GFN1-xTB (tight binding) predicts that Pd$_7$Hg [Fm-3m] has an incompressibility of 124 GPa.
DFT (PBEsol) predicts that Pd$_3$InSn$_2$ [P6/mmm] (remark: without LO-TO splitting) has an ω$_{max}$(Γ) of 236 cm⁻¹.